1. Co₂AlSi (P4/mmm), (110) slab, film thickness 3.8 Å: DFT (LDA) (remark: doubtful) net magnetic moment 0.25 μB/atom
2. HfFeRhAl, film with its surfaces parallel to the (110) planes, approx. thickness 9 Å, Tl instead of the outermost Al: MS-B86bl net magnetic moment 0.20 μB/atom
3. SrCo₂Sb₂ (I4/mmm), (101) slab, film thickness 4.0 Å: DFT-HSE06 (remark: doubtful) net magnetic moment 0.80 μB/atom
4. ZrCoC (P-62m), (10-10) slab, film thickness 15.4 Å: HSE12s net magnetic moment 0.48 μB/atom
5. Fe₂Co₃Ni₂, film with its surfaces parallel to the (100) planes, thickness ≈ 8 Å, indices referred to the ordered cell, Cu substituted for the outermost Fe: HSEsol net magnetic moment 1.49 μB/atom
6. Pt₅Ni (P-62m), (10-10) slab, film thickness 12.2 Å: HISS net magnetic moment 0.61 μB/atom
7. Rh4Co (R-3m), (11-20) surface, 6.6 Å film: r²SCAN+rVV10 net magnetic moment 0.88 μB/atom
8. IrRhCo2 (I-4m2): DFT-HSE06 net magnetic moment 1.22 μB/atom
9. SrVO₃ (P2₁/m), (010) slab, film thickness 5.9 Å: DFT (LDA) net magnetic moment 0.20 μB/atom
10. DyAu₂In (Fm-3m): HISS net magnetic moment 1.27 μB/atom
11. VOCl (vanadium(III) oxychloride) (Pmmn), isolated sheet, 1 monolayer: LDA+U net magnetic moment 0.67 μB/atom
12. TiVO4 (Imm2), (010) surface, 7.5 Å film: LDA+U net magnetic moment 0.16 μB/atom
13. V₂Se₃ (P-1), (110) slab, film thickness 8.0 Å: DFT-r2SCAN (remark: not the ground state; doubtful) net magnetic moment 0.70 μB/atom
14. Co3PdNi (Cmcm): DFT-r2SCAN net magnetic moment 1.28 μB/atom
15. Ni₆Co₈AlRu (I4/mmm): DFT (LDA) net magnetic moment 0.88 μB/atom
16. MnTiVS₄ (Cm), (010) slab, film thickness 8.1 Å: DFT-PBEsol (remark: doubtful) net magnetic moment 0.39 μB/atom
17. HfRuCo₄ (F-43m): mBEEF net magnetic moment 1.21 μB/atom
18. WCo (R-3m), (10-10) slab, film thickness 4.6 Å: DFT-HSE06 net magnetic moment 0.73 μB/atom
19. Fe4Ni (R-3m): r²SCAN+rVV10 net magnetic moment 2.41 μB/atom; vs observed: Fe0.8Ni0.2 (alloy): saturation moment per atom = 2.22 μB
20. NiAg₂Al₅ (R3m), (11-20) slab, film thickness 4.3 Å: HSE12 net magnetic moment 0.10 μB/atom
21. Fe₃CoNi₃ (R3m), (11-20) slab, film thickness 3.7 Å: DFT-r2SCAN net magnetic moment 1.93 μB/atom
22. ThCrS3 (Pnma): DFT-PBEsol (remark: not the ground state) net magnetic moment 0.47 μB/atom
23. Na2UO3 (C2/m), (010) surface, 15.3 Å film: rVV10+U net magnetic moment 0.33 μB/atom
24. BaEuCu₂Ga₄ (Amm2): DFT-r2SCAN net magnetic moment 0.89 μB/atom